Calculated properties

| Crystal | Space group | Method | E_form [eV/atom] |
|---|---|---|---|
| orthorhombic Y2ScNb | Pmm2 | PET-MAD-S 1.6 (machine-learned potential) | 0.25 |
| LiCdF3 | Pm-3m | SevenNet-0 (machine-learned potential) | -2.11 |